Calculated properties

Formula	Space group	Case	Theory	Result
orthorhombic La2Ag3CuAl4	No. 21	lanthanum-site strontium, 1-in-6 replacement	r2SCAN+SOC	electronic density of states near the Fermi level (within about 0.4 eV) 0.538 states/eV per atom
Nb5Te	Cmmm	(010) surface, 20.6 Å film	TASK	electronic density of states near the Fermi level (within about 0.2 eV) 0.748 states/eV per atom